Q: What does rev-vdW-DF2 on r2SCAN+rVV10 geometries give for one He atom in SiO2 (amorphous, ordinary density, from bond switching) (at one cell's bottleneck, in a ring of 7 Si and 7 O atoms, centred 2.44 Å from the nearest atom of the undisturbed glass, closest contact He to O 2.47 Å) (remark: the same calculation in r2SCAN+rVV10 missed its lab check on average over such films; the glass is a bond-switching model)?
A: The barrier to permeation (highest point of the easiest path through the glass, relative to the free gas) is 0.11 eV and the barrier to diffusion (highest point of the easiest path through the glass, relative to the lowest site) is 0.17 eV.

Task: estimate the transition-state theory on r2SCAN+rVV10 result for the reaction Ru(PhEt)(Et-chd) → Ru(PhEt)* + Et-chd* (Ru(PhEt)(Et-chd) = (1-ethyl-1,4-cyclohexadiene)(ethylbenzene)ruthenium) at a full inhibitor layer of ethanol (bound by EtOH → C2H5O* + ½ H2; 6.7 per nm²) on clean TiN(100) (1.78 nm² cell, gas at 10 Pa) (remark: not checked against measurements; a surface atom is drawn up, over an unknown barrier; from a constrained structure, not a true saddle; its electronic state is in doubt; with estimated vibrations).
Answer: log10 of the prefactor of the reaction from the adsorbed state in s⁻¹ (250 °C) 13.9 and log10 of the rate constant of the reaction from the adsorbed state in s⁻¹ (250 °C) -46.7

Task: estimate the rev-vdW-DF2 result for CHCHCHCH/Ru(0001).
Answer: shortest bond from adsorbate C to surface Ru 2.06 Å, shortest bond from adsorbate H to surface Ru 2.00 Å, longest C-H bond length within the adsorbate 1.15 Å and longest C-C bond length within the adsorbate 1.46 Å

Task: estimate the r2SCAN on r2SCAN+rVV10 geometries result for a Si atom (bonded to 4 F, and to 2 O of the surface) of intact adsorbed SiF4 on hydroxylated m-HfO2(-111) slab with 2.3 singly coordinated and 2.3 bridge-bonded OH groups per nm² of surface (coverage 0.76 per nm²).
Answer: Bader charge of Si (ground state) 3.29 e, Bader charge of Si (with the core hole, counting its charge) 3.51 e and adsorbate's gain of Bader electrons with the core hole (which overstates the charge transfer) 0.40

Task: estimate the TASK result for H interstitial near the m-HfO2(001)/a-SiO2 interface (3.4 Å into the amorphous SiO2 from interface 2, bonded to 1 O at charge +1, bonded to 1 Si at charge -1) (remark: one site in one model; a metastable level in HSE06; the same calculation in HSE06 missed its lab check).
Answer: transition level above valence band of monoclinic HfO2 (0/-1) 2.09 eV

Task: estimate the HSE06 result for F added to a threefold-coordinated Si atom (bonded to three C) near the 4H-SiC(0001)–Al2O3 interface (0.9 Å into the 4H-SiC from interface 1, the Si face, (0001), of 4H-SiC against Al2O3) (remark: one site in one model; the site was built around H, so may be tight; a lower structure may be missing; not checked against measurements).
Answer: binding energy (positive if bound) relative to interstitial F 4.8 Å into the 4H-SiC (Fermi level at the VBM of 4H-SiC) 4.95 eV

Task: estimate the HSE06 on r2SCAN geometries result for an O atom (bonded to 3 Ga at 1.85 to 1.91 Å) (the lower in coupling of 2 such) in glassy Ga2O3 (defect-free, quenched sample 1) (remark: such values missed their lab check; a learned potential made the glass).
Answer: quadrupole coupling C_Q of ¹⁷O 5.58 MHz

Q: What does CCSD(T)//PBE0-D3(BJ) give for the gas-phase reaction TiCpCl3 → TiCl3 + Cp (remark: not checked against measurements)?
A: The bond dissociation enthalpy at 298 K is 329.9 kJ/mol.

Task: estimate the r2SCAN+rVV10 result for HfCl4 adsorbed on a full inhibitor layer of butylamine (bound by BuNH2 → C4H11N*; 1.7 per nm²) on amorphous Si3N4 with 4.3 NH2 and 4.3 NH per 100 Å² of surface (1.16 nm² cell) (remark: one patch of a glass that a learned potential made; the slab has a lower form).
Answer: shortest distance from the molecule's Cl to the surface's H 2.21 Å, shortest distance from the molecule's Hf to the surface's N 2.34 Å, height of the precursor's Hf above the undisturbed layer's top heavy atom -1.3 Å and net Bader charge of the adsorbed molecule -0.17 e

Q: What does r²SCAN give for Zn substituting for Si at the (110) twin boundary in MnP-type NiSi (1.47 solute atoms per nm²) (remark: not checked against measurements)?
A: The segregation energy from the same sort of site in bulk NiSi (negative if bound) (most stable site) is -0.35 eV.

Task: estimate the RPBE on rescaled r2SCAN geometries result for the Cu-S complex (substitutional Cu and off-center substitutional S on two Al sites) in Al (Fm-3m) (108-site supercell, 3.11 Å apart, on lattice sites 2.82 Å apart, sharing no host neighbours, S beside 3 Al) (remark: the same calculation in r2SCAN missed its lab check on indium's pairs in Cu and Ag; takes r2SCAN's k-mesh correction, which is too large for this functional; may include binding to the vacancy beside S; may not be converged with the k-mesh).
Answer: binding energy (positive if they attract) 0.070 eV

Task: estimate the harmonic transition-state theory on RPBE//rev-vdW-DF2 result for the reaction Pt(CH3)3(Cp)* + H* → Pt(CH3)3* + CpH* on Si-terminated PtSi(011) (axes b < a < c) (remark: the path may rise further; a much lower path may exist; only an estimate, as no saddle converged).
Answer: log10 of the forward rate constant in s⁻¹ (200 °C, per site at unit coverages) -2.1, log10 of the forward rate constant in s⁻¹ (300 °C, per site at unit coverages) 0.3, log10 of the forward rate constant in s⁻¹ (400 °C, per site at unit coverages) 2.0 and log10 of the backward rate constant in s⁻¹ (300 °C, per site at unit coverages) -14.3